Within PBEsol, rhombohedral Cr4MgO8 (space group #166) is found to have a formation enthalpy of -2.04 eV atom⁻¹. Within r2SCAN, monoclinic AlGaTe3 (space group #8) (remark: doubtful: it includes the strain energy of another functional's geometry) is found to have a formation enthalpy of -0.34 eV atom⁻¹. tetragonal ZnLi (space group #131) was studied in MACE-MPA-0 (machine-learned potential), where its formation enthalpy equals -0.18 eV atom⁻¹. Within PBE, trigonal NbMnP2 (space group #164) is found to have a formation enthalpy of -0.75 eV atom⁻¹. cubic perovskite yttrium orthoaluminate was studied in r2SCAN, where its formation enthalpy equals -3.53 eV atom⁻¹. Experiment gives YAlO3 (perovskite, Pnma) a formation enthalpy of -1813.4 kJ/mol (298 K). monoclinic Ti2W3Si4 (space group #12) was studied in PBEsol, where its formation enthalpy equals -0.28 eV atom⁻¹. NaLaZr2O6 (space group Amm2) was studied in vdW-DF-cx, where its formation enthalpy equals -3.48 eV atom⁻¹. trigonal AlInSb2 (space group #156) was studied in PBE+D3(BJ), where its formation enthalpy equals -0.05 eV atom⁻¹. Within PET-OMat-S (machine-learned potential), Ge2Sb2S5 (space group P-3m1) (remark: doubtful: it includes the strain energy of another functional's geometry) is found to have a formation enthalpy of -0.21 eV atom⁻¹. trigonal ScAuCs2Cl6 (space group #164) was studied in PBEsol, where its formation enthalpy equals -1.73 eV atom⁻¹. Within PBE, tetragonal Al2Ga4P3As3 (space group #115) is found to have a formation enthalpy of -0.43 eV atom⁻¹. Within PET-MAD-S 1.6+D3(BJ) (machine-learned potential), 4H-silicon carbide (initialized in the P63mc phase) is found to have a formation enthalpy of -0.36 eV atom⁻¹. Experiment gives it a formation enthalpy of -66.6 kJ/mol (4H). orthorhombic W2CrCN2 (space group #44) was studied in PBEsol (remark: not the ground state), where its formation enthalpy equals -0.14 eV atom⁻¹. Within LDA, SmAlGe (space group I41md) is found to have a formation enthalpy of -0.65 eV atom⁻¹. Within PET-OMAD-S (machine-learned potential), cubic CdPtLi2 (space group #216) is found to have a formation enthalpy of -0.42 eV atom⁻¹. orthorhombic Ge2BiSb3Se8 (space group #21) was studied in LAK (remark: doubtful: it includes the strain energy of another functional's geometry), where its formation enthalpy equals -0.05 eV atom⁻¹. orthorhombic Mn11HoEr2C4 (space group #65) was studied in PBE, where its formation enthalpy equals -0.07 eV atom⁻¹. monoclinic Al2GeSiO7 (space group #8) was studied in PBE, where its formation enthalpy equals -2.50 eV atom⁻¹. InGa2AlO6 (space group R3) was studied in MACE-MPA-0 (machine-learned potential), where its formation enthalpy equals -2.19 eV atom⁻¹. Within SevenNet-0+D3(BJ) (machine-learned potential), tetragonal ZrTiSr2O6 (space group #87) is found to have a formation enthalpy of -3.31 eV atom⁻¹. Within MACE-MPA-0 (machine-learned potential), orthorhombic Pt3PdSi4 (space group #38) is found to have a formation enthalpy of -0.58 eV atom⁻¹. Within PBE, orthorhombic Hg3CdSTe3 (space group #25) is found to have a formation enthalpy of -0.21 eV atom⁻¹. rhombohedral AlY2Sc2N5 (space group #160) was studied in rev-vdW-DF2 (remark: doubtful: it includes the strain energy of another functional's geometry), where its formation enthalpy equals -1.83 eV atom⁻¹. AlGa2N3 (space group P3m1) was studied in LDA, where its formation enthalpy equals -1.13 eV atom⁻¹. Within WC, Cd4HgSe5 (space group I-4m2) (remark: doubtful: it includes the strain energy of another functional's geometry) is found to have a formation enthalpy of -0.49 eV atom⁻¹. Within r2SCAN, trigonal NbSiC2 (space group #156) (remark: doubtful: it includes the strain energy of another functional's geometry) is found to have a formation enthalpy of -0.08 eV atom⁻¹. A 2D slab of TaSnTiS6 was studied in PBEsol, where its formation enthalpy equals -0.90 eV atom⁻¹. Within PET-OMat-S (machine-learned potential), hexagonal Ga2InSb3 (space group #186) is found to have a formation enthalpy of -0.11 eV atom⁻¹. orthorhombic AgRb4Cl5 (space group #71) was studied in PBE, where its formation enthalpy equals -1.63 eV atom⁻¹. Within PET-OMAD-S (machine-learned potential), In2AlGaAs4 (space group P3m1) is found to have a formation enthalpy of -0.26 eV atom⁻¹. trigonal SnHgPb4Te6 (space group #164) was studied in PBE, where its formation enthalpy equals -0.31 eV atom⁻¹. Within PBE, tetragonal mercury thiogallate (HgGa2S4) (space group #111) is found to have a formation enthalpy of -0.54 eV atom⁻¹.